| Formula | Case | Method | Remark | Result |
|---|---|---|---|---|
| substrate-free ZrO₂ film 7 cation layers thick, cut parallel to the (011) plane of the antipolar Pbca crystal | indices based on a 10.1 × 5.3 × 5.1 Å unit cell, bare surfaces | one-shot HSE06 on r2SCAN+rVV10 orbitals and geometries | not checked against measurements; the k-mesh can miss a band edge | electron affinity (EA) based on the bulk conduction band edge, averaged over the top and bottom surfaces 2.11 eV |
| substrate-free Hf₀.₅Zr₀.₅O₂ film 6 cation layers thick, cut parallel to the (010) plane of the antipolar Pbca crystal | layered order with alternate Hf and Zr planes, 10.0 × 5.2 × 5.1 Å reference cell for indices, +1.5% biaxial lattice strain, no surface passivation | one-shot HSE06 on r2SCAN+rVV10 orbitals and geometries | not checked against measurements; the k-mesh can miss a band edge | bulk-based electron affinity of the surface with the higher vacuum level 4.14 eV; EA (bulk band edge, lower-vacuum-level surface) 4.09 eV |
| free-standing (111) slab of polar orthorhombic (Pca21) HfO₂ with 8 cation layers | polar axis along c, in-plane lattice parameters relaxed, areas refer to the as-cut cell, clean surfaces | r2SCAN+rVV10 | not checked against measurements; the k-mesh can miss a band edge | bulk-referenced electron affinity (positive polarization face) 0.50 eV; χ (bulk CBM, P⁻ surface) 4.32 eV |
| free-standing TiO₂ in the rutile structure (P42/mnm, (001) slab, thickness = 10 cation layers) | 2 adsorbed H₂O per face in a 2×2 cell (84 Å²) | one-shot HSE06 on r2SCAN+rVV10 orbitals and geometries | not checked against measurements; sensitive to the arrangement of H; one-shot gaps come out too wide in this compound; the k-mesh can miss a band edge | electron affinity (EA) based on the bulk conduction band edge, averaged over the top and bottom surfaces 3.92 eV |